DFT results

When the reaction H2* → 2 H* on Al/Sc-terminated Al3Sc(111) precovered with 8.6 CH3 per nm² (1.16 nm² cell) is calculated with RPBE//rev-vdW-DF2 (remark: not checked against measurements), the reaction energy relative to isolated adsorbed species, without coadsorbate interactions is -0.59 eV.
When a C atom (in C2H5; bonded to 2 H and C, and to Ge of the surface; one of 2 alike) of the adsorbed product of the step ZnEt* → Zn* + Et* (earlier: ZnEt2 dissociates at its bond to Et) on bare Ge(100), with buckled dimers (p(2×2)) (coverage 0.78 per nm²) is calculated with r2SCAN ΔSCF on r2SCAN+rVV10 geometries (remark: its lab check passed, but had no case like this; the product may have lower forms), the EB(C 1s) (adsorbate-free surface E_vac = 0, calibrated to one experimental line) is 288.71 eV.
When the reaction La-O + H2 → La-H + H-O of one molecule with one La-O bond in amorphous phase of LaAlO3 (at one 2.79 Å bond picked for a low transition state, with the attacked La bonded to 6 O, and the leaving O to 4 La at angles of 87°, 127° and 130° to the bond) is calculated with r2SCAN on r2SCAN+rVV10 geometries (remark: the same calculation in r2SCAN+rVV10 missed its lab check on reaction energies; a learned potential made the glass; other bonds change too; the search is unsure in glasses with a metal; the attacked bond doesn't fully break), the overall reaction energy from the free gas molecule and guest-free glass to the product (negative if downhill) is 0.09 eV.
When Cl_O in corundum (alumina) (net spin 1 μB at charge 0 and 0 μB at charge -1) is calculated with HISS (remark: one charge is never the lowest (negative U); such barriers missed their lab check, and real ones can be far lower), the classical thermal barrier for electron capture from the 1D configuration-coordinate model, starting charge state 0 is 0.05 eV and the electron capture barrier from Marcus theory (initial charge state 0) is 0.04 eV.
We ran HSE06 on r2SCAN geometries on an extra Ni atom in amorphous MgSiO3 (mean over cells' lowest sites) (remark: not checked against measurements; a learned potential made the glass) and found that its double donor level (+/2+) above Ev is 2.54 eV and its transition level (−/+) above Ev is 4.27 eV.
When the Li_Mg–Li_Mg complex in magnesium oxide (charge 0, spin 1, about D2h symmetry, nucleus: O with 5 Mg at 2.07 to 2.10 Å and 1 Li at 2.12 Å, 3.04 Å from the atom with the most spin, mean of 4 alike) is calculated with r2SCAN on HSE06 geometries (remark: HSE06, which gave the structure, may spread the hole too far; in a test radical the isotropic part was over 25% off the all-electron value), the isotropic hyperfine interaction with the oxygen-17 nucleus is -5.10 MHz and the anisotropic ¹⁷O hyperfine coupling constant b (A∥ = a + 2b) is -4.98 MHz.
When Au_i in α-gallium oxide is calculated with hybrid DFT (HSE06) (remark: a lower state may be missing; spin-orbit coupling matters here, and is left out; less sure for a partly filled d or f shell; the host's gap may be too narrow; the guest may have taken a host atom's site; this method missed its lab check), the transition level (3+/4+) above Ev is 1.42 eV and the transition level (3+/4+) below Ec is 3.22 eV.
When the band of the O-H stretch of hydrogen-bonded OH bonded to Hf and Si (one mode per cell) at the reacting site after the step O-Hf(C5H5)(OH)2* + H2O → O-Hf(OH)3* + CpH (earlier: HfCp(NMe2)3 binds at O-H and loses NMe2 as HNMe2, then H2O replaces the grafted group's NMe2 with OH, releasing HNMe2 (twice)) on hydroxylated α-cristobalite SiO2(101) (single silanols, 4.9 OH/nm²) (1.6 nm² cell) is calculated with DFT (PBEsol) (remark: such values missed their lab check in r2SCAN+rVV10; the product may have lower forms), the harmonic frequency ω is 3110 cm⁻¹.